Computed values

At the r2SCAN level, SrMoO3 [Imma] shows a volume of 13 Å³ per atom. At the r2SCAN level, hexagonal Nb<sub>5</sub>Si<sub>3</sub>B(21-30) surface [P6<sub>3</sub>/mcm] shows a surface energy of 2.5 J/m². According to HSE06, monoclinic La<sub>24</sub>Al<sub>7</sub>RhO<sub>48</sub> [Cm] has a formation energy of -3.4 eV per atom. According to r2SCAN, rhombohedral Cs<sub>2</sub>BaP<sub>2</sub>O<sub>6</sub> [R-3m] has a formation energy of -2.6 eV per atom.